r²SCAN+rVV10 predicts that AuAgSn3 [C2] has a density of states within about 0.2 eV of the Fermi level of 0.351 states/eV per atom.
SCAN gives L12 PtNi3 (constrained to the MnNi3 lattice) a density of states within about 0.2 eV of the Fermi level of 1.156 states/eV per atom, a mean Fermi velocity of 2.992 10⁵ m/s, a spin polarisation near the Fermi level of -72.47 % and a largest spin moment on one atom of 0.861 μB.
PBE gives CoCu [Cm] a density of states within about 0.2 eV of the Fermi level of 0.944 states/eV per atom, a spin polarisation near the Fermi level of -63.57 % and a largest spin moment on one atom of 1.609 μB.
revTPSS gives InNbS2Se2 [No. 6] ([001] axis strained uniaxially by +1.5%) (remark: doubtful) a density of states within about 0.2 eV of the Fermi level of 0.226 states/eV per atom.